DFT results

At the HSE06 level, tetragonal CuNNpO (P4/nmm) shows a net magnetic moment of 0.8 μB per atom. According to PBEsol, tetragonal MnNa2Se4Sn (I-4) ([001] axis strained uniaxially by -2.4%) has a net magnetic moment of 0.0 μB per atom. According to PBEsol, HfCrRuAl (F-43m) (spins up-up-down-down) has a net magnetic moment of 0.0 μB per atom. According to PBEsol, monoclinic Fe2Ni3Pt5 (C2/m) has a net magnetic moment of 1.0 μB per atom. According to LDA, trigonal Al2Co3Mn (P-3m1) ([0001] axis strained uniaxially by +3%) has a net magnetic moment of 0.7 μB per atom. According to LDA+U, K2NiF4-type F4K2Mn has a net magnetic moment of 0.7 μB per atom. According to r2SCAN, orthorhombic NiPt (Pmma) (6 GPa) has a net magnetic moment of 0.7 μB per atom. In experiments on NiPt (disordered, Fm-3m) at ambient pressure, the saturation moment per atom is 0.25 μB (disordered, vibrating sample magnetometer). At the PBEsol level, YNi3B2 (P6/mmm) (on the lattice of YRh3B2) shows a net magnetic moment of 0.0 μB per atom. At the PBEsol+SOC level, tetragonal AlFe3Mn2 (P4/mmm) shows a net magnetic moment of 0.8 μB per atom. According to r2SCAN, Mg2NiGaO6 (R3) (+1% biaxial strain in the (0001) plane, other dimensions held) has a net magnetic moment of 0.1 μB per atom. According to optPBE-vdW, monoclinic Ag2Mn (C2/m) has a net magnetic moment of 0.0 μB per atom. At the r2SCAN level, cubic CoRhTaZn (F-43m) shows a net magnetic moment of 0.3 μB per atom.